Simulation summary

compound  symmetry  system  functional  remark  surface energy [J/m²]
BiSn4Te5  I4/m  (110) face, 7.0 Å thin film  r2SCAN+SOC  doubtful: it includes the strain energy of another functional's geometry  0.24
MnSn  P6/mmm  (10-10) face, 12.3 Å thin film  PBEsol  -  1.45
V4W3Cr  P4/mmm  (110) surface, 6.4 Å film  r2SCAN+rVV10  -  3.51
Cs4O4Ru  I4/m  (001) face, 11.8 Å thin film  r²SCAN  not the ground state  0.23
Hf4TiN5  I4/m  (100) surface, 10.6 Å film  HSE06  doubtful: it includes the strain energy of another functional's geometry  2.07
CuMgNiY  F-43m  (110) face, 11.4 Å thin film  OFR2  doubtful: it includes the strain energy of another functional's geometry  1.16
VNbO4  P-421m  (100) surface, 7.0 Å film  PBEsol  -  1.08
RhSn4  Ccce  (110) face, 11.1 Å thin film  LDA  doubtful: it includes the strain energy of another functional's geometry  0.87